Calculated properties

With transition-state theory on HSE06-D3(BJ)//r2SCAN+rVV10, we obtain for the reaction Y-O-H* + SiMe3(NMe2) → Y-O-SiMe3* + HNMe2 (next cycle's ligand exchange; following O-H* + YCp3 → O-Y(C5H5)2* + CpH and then O-Y(C5H5)2* + H2O → O-Y(C5H5)(OH)* + CpH and then O-Y(C5H5)(OH)* + H2O → O-Y(OH)2* + CpH; the grafted Y is bonded to three O and one OH of the surface) on hydroxylated α-cristobalite SiO2(101) (single silanols, 4.9 OH/nm²) (1.63 nm² supercell) (remark: r2SCAN+rVV10 missed its lab check on barriers; a barrierless path may exist; a surface group had already gained or lost an atom, unlike in the equation; the reference surface relaxed to a lower form; the starting fragment isn't quite the equation's) a log10 of the rate constant of crossing the barrier in s⁻¹ (from the adsorbed state, 100 °C) of -6.7, a log10 of the rate constant of crossing the barrier in s⁻¹ (from the adsorbed state, 200 °C) of -2.8, a log10 of the rate constant of crossing the barrier in s⁻¹ (from the adsorbed state, 300 °C) of -0.3 and a log10 of the rate constant of crossing the barrier in s⁻¹ (from the adsorbed state, 400 °C) of 1.5.